DFT results

Crystal, Space group, Functional, Strontium electric field gradient (Vzz) [×10²¹ V/m²], Sr quadrupolar asymmetry parameter ηQ, Sr quadrupolar coupling constant CQ (absolute value) [MHz], Highest Sr NQR frequency [MHz], Magnesium electric field gradient (Vzz) [×10²¹ V/m²], Mg quadrupolar asymmetry parameter ηQ
SrMg4Sn3 intermetallic, "P4/mmm, No. 123", DFT (r2SCAN), 1.75, 0.00, 12.9, 2.15, 0.18, 0.04